Computed values

ligand dissociation step NiO(Me-amd)(ad) → NiO(ad) + Me-amd(ad) on nickel (111), Me-amd: N,N'-dimethylacetamidinate / harmonic transition-state theory on RPBE//rev-vdW-DF2 / log10 k_f(200 °C) in s⁻¹ 6.9 / log10 k_f(300 °C) in s⁻¹ 8.1 / log10 k_f(400 °C) in s⁻¹ 8.9 / lg(k_rev/s⁻¹) at 300 °C, site-normalised, unit coverages 10.1
conversion of the ring species cyclo[C(CH3)CH2CH2CH2CH]* to cyclo[C(CH3)CH2CH2CHCH]* with release of H* onto Pt(111) / harmonic transition-state theory on rev-vdW-DF2 (remark: this method missed its lab check on barriers) / log10 k_f(200 °C) in s⁻¹ 7.2 / log10 k_f(300 °C) in s⁻¹ 8.3 / log10 k_f(400 °C) in s⁻¹ 9.0 / lg(k_rev/s⁻¹) at 300 °C, site-normalised, unit coverages 4.7 / log10 of the reactive sticking coefficient at 300 °C 0.0
the reaction CH3OH* → CH2OH* + H* on Mo(110) precovered with 6.2 Br per nm², 1.12 nm² cell / harmonic transition-state theory on r2SCAN+rVV10//rev-vdW-DF2 (remark: the same calculation in rev-vdW-DF2 missed its lab check on clean surfaces' barriers) / log10 k_f(200 °C) in s⁻¹ 2.7 / log10 k_f(300 °C) in s⁻¹ 4.3 / log10 k_f(400 °C) in s⁻¹ 5.5 / lg(k_rev/s⁻¹) at 300 °C, site-normalised, unit coverages 3.2
the reaction Rh(C2H5)* → Rh* + C2H5* on Al/Rh-terminated RhAl(110) / harmonic transition-state theory on r2SCAN+rVV10//rev-vdW-DF2 (remark: the same calculation in rev-vdW-DF2 missed its lab check on barriers) / log10 k_f(200 °C) in s⁻¹ 4.0 / log10 k_f(300 °C) in s⁻¹ 5.5 / log10 k_f(400 °C) in s⁻¹ 6.6 / lg(k_rev/s⁻¹) at 300 °C, site-normalised, unit coverages 10.3
the reaction NH3* → NH2* + H* on Ir(111) precovered with 1.2 (MeCp) per nm², 1.61 nm² cell / harmonic transition-state theory on r2SCAN+rVV10//rev-vdW-DF2 (remark: the same calculation in rev-vdW-DF2 missed its lab check on clean surfaces' barriers) / log10 k_f(200 °C) in s⁻¹ 0.5 / log10 k_f(300 °C) in s⁻¹ 2.6 / log10 k_f(400 °C) in s⁻¹ 4.1 / lg(k_rev/s⁻¹) at 300 °C, site-normalised, unit coverages 5.4
reaction AlH3(N(CH3)3)* → AlH2(N(CH3)3)* + H* on Al-terminated θ-CuAl2(001) precovered with 2.2 dmap per nm², 1.83 nm² cell, dmap: 1-dimethylamino-2-propoxide / harmonic transition-state theory on rev-vdW-DF2 (remark: this method missed its lab check on clean surfaces' barriers; the surface itself rearranges; the saddle has no imaginary mode on a rigid slab; may be too fast, as any rise to the separated fragments isn't counted) / log10 k_f(200 °C) in s⁻¹ 7.5 / log10 k_f(300 °C) in s⁻¹ 8.5 / log10 k_f(400 °C) in s⁻¹ 9.1
Ti(NH2)I* → Ti(NH2)* + I* on N/Ti-terminated TiN(100) / harmonic transition-state theory on optB88-vdW//rev-vdW-DF2 (remark: the same calculation in rev-vdW-DF2 missed its lab check on barriers) / log10 k_f(200 °C) in s⁻¹ -1.5 / log10 k_f(300 °C) in s⁻¹ 1.2 / log10 k_f(400 °C) in s⁻¹ 3.1 / lg(k_rev/s⁻¹) at 300 °C, site-normalised, unit coverages 13.1
reaction star-C4* → CCC* + C* on Al/Sc-terminated Al3Sc(111), star-C4: three bare carbon atoms around a fourth / harmonic transition-state theory on optB88-vdW//rev-vdW-DF2 (remark: the same calculation in rev-vdW-DF2 missed its lab check on barriers) / log10 k_f(200 °C) in s⁻¹ -5.8 / log10 k_f(300 °C) in s⁻¹ -2.4 / log10 k_f(400 °C) in s⁻¹ 0.0
reaction Co(tmeda)(C2H5)Cl* → Co(tmeda)Cl* + C2H5* on Al/Co-terminated CoAl(110), tmeda: tetramethylethylenediamine / harmonic transition-state theory on RPBE//rev-vdW-DF2 (remark: the program warned about an electronic state; a lower path, on which other bonds change too, may exist; no saddle, as the path falls straight to the products) / log10 k_f(200 °C) in s⁻¹ 11.9 / log10 k_f(300 °C) in s⁻¹ 12.2 / log10 k_f(400 °C) in s⁻¹ 12.4
CH3CH2I(ads) → CH2CH2I(ads) + H(ads) on the Rh(111) surface / harmonic transition-state theory on r2SCAN+rVV10//rev-vdW-DF2 (remark: the same calculation in rev-vdW-DF2 missed its lab check on barriers; the slab's lower magnetic state isn't used; a reactant or product has no intact minimum; further bonds break past the saddle) / log10 k_f(200 °C) in s⁻¹ 11.7 / log10 k_f(300 °C) in s⁻¹ 11.9 / log10 k_f(400 °C) in s⁻¹ 12.0 / log10 of the reactive sticking coefficient at 300 °C 0.0
dissociation of adsorbed Al(CH3CH(CH2)CH3)I into adsorbed AlI and CH3CH(CH2)CH3 on Al-terminated Al3Ti(110) / harmonic transition-state theory on rev-vdW-DF2 (remark: this method missed its lab check on barriers) / log10 k_f(200 °C) in s⁻¹ 7.1 / log10 k_f(300 °C) in s⁻¹ 8.0 / log10 k_f(400 °C) in s⁻¹ 8.6 / lg(k_rev/s⁻¹) at 300 °C, site-normalised, unit coverages 12.2
*AlH(CH3)2 + *RuCl2(CO)3 → *AlH(CH3)2Cl + *RuCl(CO)3 on Al-terminated RuAl(100) / harmonic transition-state theory on r2SCAN+rVV10//rev-vdW-DF2 (remark: the same calculation in rev-vdW-DF2 missed its lab check on barriers; close to its periodic image, so may depend on the cell's size; only an estimate, as no saddle converged) / log10(k_f/s⁻¹) at 200 °C, per site at unit coverages 10.5 / log10(k_f/s⁻¹) at 300 °C, per site at unit coverages 10.9 / log10(k_f/s⁻¹) at 400 °C, per site at unit coverages 11.3 / lg(k_rev/s⁻¹) at 300 °C, site-normalised, unit coverages 4.9
step IrH* + H* → Ir* + H2* on the Al/Ir-terminated IrAl(110) surface / harmonic transition-state theory on optB88-vdW//rev-vdW-DF2 (remark: the same calculation in rev-vdW-DF2 missed its lab check on barriers; no saddle was found on the path) / log10(k_f/s⁻¹) at 200 °C, per site at unit coverages 4.9 / log10(k_f/s⁻¹) at 300 °C, per site at unit coverages 6.9 / log10(k_f/s⁻¹) at 400 °C, per site at unit coverages 8.3 / lg(k_rev/s⁻¹) at 300 °C, site-normalised, unit coverages 13.1
AlHCl* -> AlH* + Cl* on γ-TiAl(110) with Al termination / harmonic transition-state theory on rev-vdW-DF2 (remark: this method missed its lab check on barriers) / log10 k_f(200 °C) in s⁻¹ 10.3 / log10 k_f(300 °C) in s⁻¹ 10.7 / log10 k_f(400 °C) in s⁻¹ 11.1 / lg(k_rev/s⁻¹) at 300 °C, site-normalised, unit coverages 11.7
surface reaction Ti(CH3)2(ads) + H(ads) → Ti(CH3)(ads) + CH4(ads) on Si-terminated TiSi(210) (lattice parameters b < c < a) / harmonic transition-state theory on r2SCAN+rVV10//rev-vdW-DF2 (remark: the same calculation in rev-vdW-DF2 missed its lab check on barriers; the saddle is only one stage's, and another may be higher; a lower minimum lies just before the saddle; DFT didn't follow the whole path) / log10(k_f/s⁻¹) at 200 °C, per site at unit coverages 4.8 / log10(k_f/s⁻¹) at 300 °C, per site at unit coverages 6.2 / log10(k_f/s⁻¹) at 400 °C, per site at unit coverages 7.3
TaN(10-11) surface reaction Ta(NH)F* → Ta(NH)* + F* (ε phase, N-terminated slab) / harmonic transition-state theory on r2SCAN+rVV10//rev-vdW-DF2 (remark: the same calculation in rev-vdW-DF2 missed its lab check on barriers) / log10 k_f(200 °C) in s⁻¹ 1.2 / log10 k_f(300 °C) in s⁻¹ 3.1 / log10 k_f(400 °C) in s⁻¹ 4.5 / lg(k_rev/s⁻¹) at 300 °C, site-normalised, unit coverages 6.8
the reaction Ni(CH2CHCH)(Cp)* → Ni(Cp)* + CH2CHCH* on Si-terminated NiSi2(111) / harmonic transition-state theory on r2SCAN+rVV10//rev-vdW-DF2 (remark: the same calculation in rev-vdW-DF2 missed its lab check on barriers; DFT didn't follow the whole path) / log10 k_f(200 °C) in s⁻¹ 10.6 / log10 k_f(300 °C) in s⁻¹ 11.0 / log10 k_f(400 °C) in s⁻¹ 11.3 / lg(k_rev/s⁻¹) at 300 °C, site-normalised, unit coverages 5.3
HCHO(ads) → HCO(ads) + H(ads) on the Ru(10-11) surface / harmonic transition-state theory on optB88-vdW//rev-vdW-DF2 (remark: the same calculation in rev-vdW-DF2 missed its lab check on barriers) / log10 k_f(200 °C) in s⁻¹ 12.3 / log10 k_f(300 °C) in s⁻¹ 12.4 / log10 k_f(400 °C) in s⁻¹ 12.6 / lg(k_rev/s⁻¹) at 300 °C, site-normalised, unit coverages 7.5 / log10 of the reactive sticking coefficient at 300 °C 0.0
CH3C(CH2)N(ads) → CH3C(CH)N(ads) + H(ads) on the Co(0001) surface / harmonic transition-state theory on optB88-vdW//rev-vdW-DF2 (remark: the same calculation in rev-vdW-DF2 missed its lab check on barriers) / log10 k_f(200 °C) in s⁻¹ 8.9 / log10 k_f(300 °C) in s⁻¹ 9.7 / log10 k_f(400 °C) in s⁻¹ 10.3 / lg(k_rev/s⁻¹) at 300 °C, site-normalised, unit coverages 8.9
reaction Mo(N(CH3)2)4* → Mo(N(CH3)2)3* + N(CH3)2* on Si-terminated tetragonal MoSi2(112) / harmonic transition-state theory on RPBE//rev-vdW-DF2 (remark: the path may rise further; the barrier may be too low, as DFT didn't follow the whole path; only an estimate, as no saddle converged; the reactant is unbound in this method, so this means little) / log10 k_f(200 °C) in s⁻¹ 5.0 / log10 k_f(300 °C) in s⁻¹ 6.2 / log10 k_f(400 °C) in s⁻¹ 7.1
SiClN(C(CH3)(NCH3))(CH3)* + Cl* formation from SiCl2N(C(CH3)(NCH3))(CH3)* on (100)-oriented, nickel-terminated δ-Ni2Si (axes chosen so that b < a < c) / harmonic transition-state theory on r2SCAN+rVV10//rev-vdW-DF2 (remark: the same calculation in rev-vdW-DF2 missed its lab check on barriers) / log10 k_f(200 °C) in s⁻¹ 10.4 / log10 k_f(300 °C) in s⁻¹ 10.7 / log10 k_f(400 °C) in s⁻¹ 10.9 / lg(k_rev/s⁻¹) at 300 °C, site-normalised, unit coverages 6.7
reaction BC* → B* + C* on Si-terminated PtSi(011) (axes b < a < c) / harmonic transition-state theory on optB88-vdW//rev-vdW-DF2 (remark: the same calculation in rev-vdW-DF2 missed its lab check on barriers; the surface itself rearranges; a much lower path may exist) / log10 k_f(200 °C) in s⁻¹ -9.8 / log10 k_f(300 °C) in s⁻¹ -5.8 / log10 k_f(400 °C) in s⁻¹ -3.0 / lg(k_rev/s⁻¹) at 300 °C, site-normalised, unit coverages 7.3
reaction H2O* + I* → HI* + OH* on the Cu(111) surface / harmonic transition-state theory on r2SCAN+rVV10//rev-vdW-DF2 (remark: the same calculation in rev-vdW-DF2 missed its lab check on barriers) / log10(k_f/s⁻¹) at 200 °C, per site at unit coverages -4.7 / log10(k_f/s⁻¹) at 300 °C, per site at unit coverages -1.8 / log10(k_f/s⁻¹) at 400 °C, per site at unit coverages 0.3 / lg(k_rev/s⁻¹) at 300 °C, site-normalised, unit coverages 12.1
the reaction CH3CCH3* → CH3CCH2* + H* on Si-terminated C49-TiSi2(021) (axes a < c < b) / harmonic transition-state theory on rev-vdW-DF2 (remark: this method missed its lab check on barriers) / log10 k_f(200 °C) in s⁻¹ 9.1 / log10 k_f(300 °C) in s⁻¹ 9.8 / log10 k_f(400 °C) in s⁻¹ 10.3 / lg(k_rev/s⁻¹) at 300 °C, site-normalised, unit coverages 6.3